{"compound": "Cs3NbTe4", "space_group": "Pnma, no. 62", "system": "(0 1 0) face", "method": "r2SCAN+rVV10", "ionization energy [eV]": 3.88}
{"compound": "Li2CuTaTe2S2", "space_group": "Cmm2, no. 35", "method": "HSE", "εs": 5.1}
{"compound": "Sr3Ti2Ge(BO3)6", "space_group": "P-1, no. 2", "method": "r²SCAN", "cell volume per atom [Å^3/atom]": 11.1}
{"compound": "TaW2Si6", "space_group": "I4/mmm, no. 139", "method": "r²SCAN", "magnetic moment per atom [Bohr magnetons per atom]": 0.00}